the Σ17 (223)[1-10] symmetric tilt grain boundary in bcc Ta by PBEsol + Landauer transport (remark: the same calculation in r2SCAN missed its lab check; may depend on the cell's size) → area-specific resistance 0.572 fΩ m², 1 − T̄ (T̄ = mean electron transmission probability) 50.3 %, specific Landauer conductance (per unit area) 0.8793 ×10¹⁵ S/m²
Σ9 (552)/(-1-12)[1-10] asymmetric tilt grain boundary in bcc W by r2SCAN + Landauer transport (remark: this method missed its lab check; may not be converged) → area-specific resistance 1.67 fΩ m², average electron reflection coefficient, incident from the (552) grain 57.9 %, average electron reflection coefficient, incident from the (-1-12) grain 58.3 %, specific Landauer conductance (per unit area) 0.3486 ×10¹⁵ S/m²
the (11-24)[1-100] symmetric tilt grain boundary in hcp Os by PBEsol+SOC + Landauer transport (remark: the same calculation in r2SCAN missed its lab check) → area-specific resistance 1.20 fΩ m², 1 − T̄ (T̄ = mean electron transmission probability) 62.8 %, specific Landauer conductance (per unit area) 0.5246 ×10¹⁵ S/m²
the (20-23) twin boundary in WC-type TaN by r2SCAN + Landauer transport (remark: this method missed its lab check on pure metals' clean boundaries; a lower structure may exist; sensitive to the cell, as the crystal has few channels; may not be converged) → area-specific resistance 98.0 fΩ m², 1 − T̄ (T̄ = mean electron transmission probability) 73.4 %, specific Landauer conductance (per unit area) 0.007495 ×10¹⁵ S/m²
Σ5 (210)[001] symmetric tilt grain boundary in rock-salt TaC by r2SCAN + Landauer transport (remark: this method missed its lab check on pure metals' clean boundaries; may not be converged) → area-specific resistance 2.25 fΩ m², 1 − T̄ (T̄ = mean electron transmission probability) 70.2 %, specific Landauer conductance (per unit area) 0.3116 ×10¹⁵ S/m²
Σ17 (410)[001] symmetric tilt grain boundary in bcc Mo by LAK + Landauer transport (remark: the same calculation in r2SCAN missed its lab check) → area-specific resistance 0.869 fΩ m², 1 − T̄ (T̄ = mean electron transmission probability) 50.8 %, specific Landauer conductance (per unit area) 0.5848 ×10¹⁵ S/m²
the fcc Al(111) / CsCl-type RuAl(110) junction, listed from the bottom up, matched at 13:7 surface cells, strained by up to 1.2%, close-packed rows parallel by r2SCAN + Landauer transport (remark: this method missed its lab check on sharp joins of pure metals; an idealized interface; it has moments that may be an artifact) → area-specific resistance 1.35 fΩ m², average electron reflection coefficient, incident from the bottom Al 65.6 %, mean R for electrons entering the interface from the upper RuAl 64.6 %, specific Landauer conductance (per unit area) 0.4828 ×10¹⁵ S/m²
RuAl(110)/S/RuAl(110) sandwich (CsCl-type RuAl, 7.9 S atoms per nm²), stack given from the bottom upwards, close-packed rows aligned by r2SCAN + Landauer transport (remark: this method missed its lab check on sharp joins of pure metals; an idealized interface; it has moments that may be an artifact) → area-specific resistance 2.94 fΩ m², 1 − T̄ (T̄ = mean electron transmission probability) 80.0 %, specific Landauer conductance (per unit area) 0.2723 ×10¹⁵ S/m²
fcc-Rh(111)/hcp-Ru(0001)/fcc-Rh(111) with a 4-atomic-layer Ru film, listed from the bottom up, strained by up to 0.4%, close-packed rows parallel, the two leads twinned by LAK + Landauer transport (remark: the same calculation in r2SCAN missed its lab check on sharp joins of pure metals; an idealized interface) → area-specific resistance 0.491 fΩ m², 1 − T̄ (T̄ = mean electron transmission probability) 52.2 %, specific Landauer conductance (per unit area) 1.064 ×10¹⁵ S/m²
the fcc Rh(111) / 3.6 N atoms per nm² / fcc Rh(111) junction, listed from the bottom up, close-packed rows parallel, the two leads aligned by r2SCAN + Landauer transport (remark: this method missed its lab check on sharp joins of pure metals; an idealized interface; it has moments that may be an artifact) → area-specific resistance 0.192 fΩ m², 1 − T̄ (T̄ = mean electron transmission probability) 29.4 %, specific Landauer conductance (per unit area) 1.534 ×10¹⁵ S/m²
the fcc Ir(111) / Al-terminated θ-CuAl2(110) junction, listed from the bottom up, matched at 3:1 surface cells, strained by up to 2%, close-packed rows parallel by PBEsol+SOC + Landauer transport (remark: the same calculation in r2SCAN missed its lab check on sharp joins of pure metals; an idealized interface) → area-specific resistance 1.61 fΩ m², average electron reflection coefficient, incident from the bottom Ir 76.6 %, mean R for electrons entering the interface from the upper CuAl2 55.1 %, specific Landauer conductance (per unit area) 0.4095 ×10¹⁵ S/m²
Cu/H/Cu sandwich with fcc (111) leads and an H coverage of 12 atoms/nm², stack order bottom → top, close-packed atomic rows parallel, both electrodes aligned by LAK + Landauer transport (remark: the same calculation in r2SCAN missed its lab check on sharp joins of pure metals; an idealized interface) → area-specific resistance 0.289 fΩ m², 1 − T̄ (T̄ = mean electron transmission probability) 24.4 %, specific Landauer conductance (per unit area) 0.8446 ×10¹⁵ S/m²
Σ13 (510)[001] symmetric tilt grain boundary in rock-salt TiN by PBEsol + Landauer transport (remark: the same calculation in r2SCAN missed its lab check on pure metals' clean boundaries) → area-specific resistance 1.97 fΩ m², 1 − T̄ (T̄ = mean electron transmission probability) 69.4 %, specific Landauer conductance (per unit area) 0.3519 ×10¹⁵ S/m²
the fcc Cu(111) / Al3W-terminated P6322 Al5W(10-10) junction, listed from the bottom up, matched at 8:1 surface cells, strained by up to 1.9%, each crystal's close-packed rows turned from the last one's by 8° by PBEsol + Landauer transport (remark: the same calculation in r2SCAN missed its lab check on sharp joins of pure metals; an idealized interface) → area-specific resistance 3.00 fΩ m², average electron reflection coefficient, incident from the bottom Cu 82.2 %, mean R for electrons entering the interface from the upper Al5W 37.2 %, specific Landauer conductance (per unit area) 0.1988 ×10¹⁵ S/m²
Ir/O/Ir sandwich with fcc (111) leads and an O coverage of 6.9 atoms/nm², stack order bottom → top, close-packed atomic rows parallel, both electrodes aligned by r2SCAN + Landauer transport (remark: this method missed its lab check on sharp joins of pure metals; an idealized interface) → area-specific resistance 0.347 fΩ m², 1 − T̄ (T̄ = mean electron transmission probability) 39.7 %, specific Landauer conductance (per unit area) 1.143 ×10¹⁵ S/m²
the C54 TiSi2(001) / 6.8 B atoms per nm² / C54 TiSi2(001) junction, listed from the bottom up, close-packed rows parallel, with a the shortest axis and c the longest by r2SCAN + Landauer transport (remark: this method missed its lab check on sharp joins of pure metals; an idealized interface; a lower structure may exist) → area-specific resistance 2.02 fΩ m², 1 − T̄ (T̄ = mean electron transmission probability) 52.1 %, specific Landauer conductance (per unit area) 0.2578 ×10¹⁵ S/m²
the fcc Cu(001) / Ru-terminated CsCl-type RuAl(001) junction, listed from the bottom up, matched at 13:10 surface cells, strained by up to 1.7%, each crystal's close-packed rows turned from the last one's by 15° by r2SCAN + Landauer transport (remark: this method missed its lab check on sharp joins of pure metals; an idealized interface; a layer is distorted or partly rebuilt; a lower structure may exist) → area-specific resistance 1.46 fΩ m², average electron reflection coefficient, incident from the bottom Cu 60.8 %, mean R for electrons entering the interface from the upper RuAl 64.9 %, specific Landauer conductance (per unit area) 0.4297 ×10¹⁵ S/m²
(41-52) twinning boundary in the WC-type phase of MoP by PBEsol + Landauer transport (remark: the same calculation in r2SCAN missed its lab check on pure metals' clean boundaries) → area-specific resistance 2.55 fΩ m², 1 − T̄ (T̄ = mean electron transmission probability) 62.3 %, specific Landauer conductance (per unit area) 0.2444 ×10¹⁵ S/m²
the L12 Al3Sc(111) / 8.1 Cl atoms per nm² / L12 Al3Sc(111) junction, listed from the bottom up, close-packed rows parallel, the two leads twinned by PBEsol + Landauer transport (remark: the same calculation in r2SCAN missed its lab check on sharp joins of pure metals; an idealized interface; a lower structure may exist) → area-specific resistance 14.3 fΩ m², 1 − T̄ (T̄ = mean electron transmission probability) 88.5 %, specific Landauer conductance (per unit area) 0.06209 ×10¹⁵ S/m²
Σ13 (31-40)[0001] symmetric tilt grain boundary in hcp Re by PBEsol+SOC + Landauer transport (remark: the same calculation in r2SCAN missed its lab check) → area-specific resistance 1.85 fΩ m², 1 − T̄ (T̄ = mean electron transmission probability) 63.9 %, specific Landauer conductance (per unit area) 0.3447 ×10¹⁵ S/m²
hcp Ru(0001) / Al-terminated θ-CuAl2(110) junction, lowest layer listed first, 3 and 1 surface cells matched, strain within 2.3%, close-packed rows parallel by PBEsol + Landauer transport (remark: the same calculation in r2SCAN missed its lab check on sharp joins of pure metals; an idealized interface) → area-specific resistance 1.76 fΩ m², average electron reflection coefficient, incident from the bottom Ru 76.7 %, mean R for electrons entering the interface from the upper CuAl2 58.2 %, specific Landauer conductance (per unit area) 0.3840 ×10¹⁵ S/m²
Σ43 (335)[1-10] symmetric tilt grain boundary in fcc Ag by r2SCAN + Landauer transport (remark: this method missed its lab check; a lower structure may exist; may depend on the cell's size) → area-specific resistance 0.124 fΩ m², 1 − T̄ (T̄ = mean electron transmission probability) 9.66 %, specific Landauer conductance (per unit area) 0.7818 ×10¹⁵ S/m²
the (30-32)[1-210] symmetric tilt grain boundary in hcp Ti by r2SCAN + Landauer transport (remark: this method missed its lab check; may depend on the cell's size) → area-specific resistance 1.99 fΩ m², 1 − T̄ (T̄ = mean electron transmission probability) 54.6 %, specific Landauer conductance (per unit area) 0.2747 ×10¹⁵ S/m²
structure with 4 atomic layers of bcc tungsten (110) sandwiched between fcc rhodium (111) leads, layers named in order from the bottom, domain matching 6:5:6 in surface cells, strain within 2.6%, close-packed rows offset in azimuth by 19° then 19° relative to the preceding layer, one lead twinned relative to the other by LAK + Landauer transport (remark: the same calculation in r2SCAN missed its lab check on sharp joins of pure metals; an idealized interface) → area-specific resistance 2.23 fΩ m², 1 − T̄ (T̄ = mean electron transmission probability) 83.4 %, specific Landauer conductance (per unit area) 0.3747 ×10¹⁵ S/m²
NiAl(110)/Cl/NiAl(110) sandwich (CsCl-type NiAl, 6.9 Cl atoms per nm²), stack given from the bottom upwards, close-packed rows aligned by r2SCAN + Landauer transport (remark: this method missed its lab check on sharp joins of pure metals; an idealized interface) → area-specific resistance 26.1 fΩ m², 1 − T̄ (T̄ = mean electron transmission probability) 96.4 %, specific Landauer conductance (per unit area) 0.03700 ×10¹⁵ S/m²
the Al-rich antiphase boundary on (1 0 0) with displacement vector 1/2[1 -1 1] in CsCl-type IrAl by LAK + Landauer transport (remark: the same calculation in r2SCAN missed its lab check on pure metals' clean boundaries) → area-specific resistance 2.71 fΩ m², 1 − T̄ (T̄ = mean electron transmission probability) 44.1 %, specific Landauer conductance (per unit area) 0.1631 ×10¹⁵ S/m²
fcc Rh(111) / L12 Al3Sc(111) junction, stacking from bottom to top, 13:3 coincidence cell, strain ≤ 1.7%, close-packed rows rotated by 16° from one crystal to the next by r2SCAN + Landauer transport (remark: this method missed its lab check on sharp joins of pure metals; an idealized interface; it has moments that may be an artifact) → area-specific resistance 1.29 fΩ m², average electron reflection coefficient, incident from the bottom Rh 81.1 %, mean R for electrons entering the interface from the upper Al3Sc 24.8 %, specific Landauer conductance (per unit area) 0.4114 ×10¹⁵ S/m²
the bcc Mo(110) / about 7 Å of melt-quenched MoO2 / fcc Rh(111) junction, the lowest in energy of 3 small samples, listed from the bottom up, matched at 14:15 surface cells, strained by up to 1.7%, each crystal's close-packed rows turned from the last one's by 11° by r2SCAN + Landauer transport (remark: this method missed its lab check on sharp joins of pure metals; a learned potential made the glass) → area-specific resistance 15.5 fΩ m², average electron reflection coefficient, incident from the bottom Mo 94.8 %, mean probability of electron backscattering into the upper Rh for incidence from that side 97.1 %, specific Landauer conductance (per unit area) 0.06196 ×10¹⁵ S/m²
(-3 3 -4)/(0 3 -1) asymmetric boundary (misorientation angle 60°) in CuAl2 (θ) by PBEsol + Landauer transport (remark: the same calculation in r2SCAN missed its lab check on pure metals' clean boundaries) → area-specific resistance 0.480 fΩ m², average electron reflection coefficient, incident from the (-3 3 -4) grain 33.9 %, average electron reflection coefficient, incident from the (0 3 -1) grain 30.9 %, specific Landauer conductance (per unit area) 0.6749 ×10¹⁵ S/m²
the Σ37 (43-70)[0001] symmetric tilt grain boundary in hcp Ru by r2SCAN + Landauer transport (remark: this method missed its lab check; may depend on the cell's size; the boundary changed form in its last relaxation) → area-specific resistance 0.303 fΩ m², 1 − T̄ (T̄ = mean electron transmission probability) 30.9 %, specific Landauer conductance (per unit area) 1.020 ×10¹⁵ S/m²
(41-52) twin boundary in WC-type WC by PBEsol + Landauer transport (remark: the same calculation in r2SCAN missed its lab check on pure metals' clean boundaries) → area-specific resistance 7.14 fΩ m², 1 − T̄ (T̄ = mean electron transmission probability) 68.6 %, specific Landauer conductance (per unit area) 0.09607 ×10¹⁵ S/m²
fcc Cu(111) / 3 atomic planes of Ta-terminated rock-salt TaN(111) / hcp Ru(0001) junction, stack listed bottom to top, 13:9:12 surface unit cells, maximum strain 1.4%, twist between close-packed rows of successive crystals 14° then 30° by LAK + Landauer transport (remark: the same calculation in r2SCAN missed its lab check on sharp joins of pure metals; an idealized interface) → area-specific resistance 1.21 fΩ m², average electron reflection coefficient, incident from the bottom Cu 53.7 %, mean probability of electron backscattering into the upper Ru for incidence from that side 70.4 %, specific Landauer conductance (per unit area) 0.5145 ×10¹⁵ S/m²